DFT results

reaction dmap* + N2H4* → Hdmap* + NH2NH* on Cu(111), Hdmap: 1-dimethylamino-2-propanol, dmap: 1-dimethylamino-2-propoxide by RPBE//rev-vdW-DF2 => barrier height from the separately adsorbed reactants 0.65 eV
amorphous SiO2 with free OH at a surface density of 1.4 groups/nm², one impact of a neutral 15 eV Ar atom, incident along the normal, aimed at a point 0.1 Å from the middle of the widest gap between the top atoms, on a line that passes 0.78 Å from O 3.4 Å below the top and 1.48 Å from Si 3.7 Å below the top, slab at 0 K by PBEsol molecular dynamics (remark: not checked against measurements; one trajectory, not a mean; a learned potential made the glass) => maximum Ar penetration depth (measured from the highest target atom, negative above it) 2.73 Å, greatest recoil energy of any of the slab's atoms 4.71 eV
AlN(0001) with 3/4 ML NH2 and 1/4 ML NH3 on the top-layer Al atoms, bis(acetylacetonato)dioxomolybdenum adsorbed, at a gas pressure of 10 Pa, in a 1.00 nm² simulation cell by transition-state theory on r2SCAN+rVV10 (remark: not checked against measurements; crowded by its periodic images; the polar slab has an unscreened field) => log10 of the equilibrium fractional coverage by the intact molecule at 250 °C, ignoring reactions -6.1
Cl/Si0.5Ge0.5(100)-(2×1) at a coverage of one Cl on each dimer atom, etch step (*Ge)SiCl3 → *GeCl + SiCl2(g) (SiCl2 leaving; once the site has reacted with 2 Cl2), at the Si that starts bonded to Cl at 2.07, Cl at 2.07, Cl at 2.08, Cl at 2.69 and Ge at 2.55 Å, whose 2.07 Å bond breaks, whose 2.55 Å bond breaks, 1.22 nm² cell by HSE06-D3(BJ)//r2SCAN+rVV10 (remark: r2SCAN+rVV10 missed its lab check on desorption; includes the strain of a crowded layer; may include the relief of strain in an etched pit; one random arrangement of the alloy; other bonds change too) => energy change on reaction to the separated products 1.32 eV, E_des of the gaseous product 0.38 eV
free pair of neutral lithium and rhenium atoms, lowest electronic state found, unrestricted calculation by scalar-relativistic ωB97M-V (remark: unlike r2SCAN's) => N↑ − N↓ at 0.9 Å separation 2, N↑ − N↓ at 1 Å separation 2
dissociation of TiFCl3⁻ into TiCl3⁻ and F in the gas phase by ωB97M-V//ωB97X-D3(BJ) (remark: not checked against measurements; unsure, as CCSD(T) disagrees) => energy change on dissociation at 0 K 5.99 eV
amorphous In-Ga-Zn oxide (In:Ga:Zn = 1:3:6), O atom (neighbours Zn at 1.88 Å (which has 4 O), Zn at 1.99 Å (4 O), Zn at 2.03 Å (4 O), Zn at 2.09 Å (4 O); 3.8 Å from the defect) at an O vacancy (charge 0; the missing O was bonded to 2 Ga and 2 Zn; nearest metals Ga at 1.4 Å, Ga at 1.6 Å, Zn at 2.1 Å, Zn at 2.5 Å and Zn at 3.3 Å) by LAK ΔSCF on r2SCAN geometries (remark: not checked against measurements; a learned potential made the glass) => ΔEB(O 1s) with respect to the pristine-film O average -0.33 eV
a-InGaZnO4 obtained at a quenching rate of 270 K ps⁻¹, Zn atom (bonded to 4 O; 2.61 Å from the defect) at interstitial H (charge +1; as a hydroxyl; nearest metals Zn at 2.6 Å, Zn at 2.6 Å, Zn at 2.7 Å, In at 2.9 Å and Ga at 3.1 Å) by LAK on r2SCAN geometries (remark: such values missed their lab check; a learned potential made the glass) => ⁶⁷Zn NMR quadrupolar coupling parameter C_Q 35.9 MHz